DFT results

silver aluminum diselenide (R-3m, No. 166) by HSE06 -> density 5.216 g/cm3, mean NN distance 2.498 Å, length of lattice vector a 3.748 Å, unit cell dimension c 22.99 Å, mean bond length between the Se site and its 4 nearest neighbours 2.533 Å; vs experimental value: AgAlSe2 (chalcopyrite, I-42d): density 5.07 g/cm³ (X-ray)
RbAcS2 (P63/mmc) by HSE06 -> volume per atom 33.0 Å³ per atom
Ga5PSb4 (R3m) by HSEsol -> calculated band gap E_g 0.00 eV
Ag3SbTe4 (C2/m) by PBEsol -> ΔH_f -0.04 eV per atom